r2SCAN + T-matrix gives a Mn substitutional on Al in alpha-aluminum oxide in R-3c, no. 167 (-1 charge state with 5 unpaired e⁻) (remark: not checked against measurements; the defect's scattering is probably a little low; a charged defect's resonance can depend on the cell's size; leaves out scattering by the defect's spin or reorientation) a first (lowest) phonon-scattering resonance frequency, from phase shifts, whether sharp or broad of 5.2 THz.
HSE06 (partly with r2SCAN force constants) + T-matrix predicts that a H substitutional on O in c-indium(III) oxide (q = +1) (remark: not checked against measurements; the defect's scattering is probably a little low; a charged defect's resonance can depend on the cell's size; rough, as an atom is too loosely held to be harmonic) has a first (lowest) phonon-scattering resonance frequency, from phase shifts, whether sharp or broad of 2.1 THz.
r2SCAN + T-matrix gives an I substitutional on As in cubic gallium(III) arsenide (q = +2) (remark: not checked against measurements; the defect's scattering is probably a little low; a charged defect's resonance can depend on the cell's size) a first (lowest) phonon-scattering resonance frequency, from phase shifts, whether sharp or broad of 3.5 THz.
PBEsol (partly with r2SCAN force constants) + T-matrix predicts that H on N's site in wurtzite InN in P63mc (charge +2) (remark: not checked against measurements; the defect's scattering is probably a little low; a charged defect's resonance can depend on the cell's size; the host's gap nearly or wholly closes in this functional; rough, as an atom is too loosely held to be harmonic) has a first (lowest) phonon-scattering resonance frequency, from phase shifts, whether sharp or broad of 1.4 THz.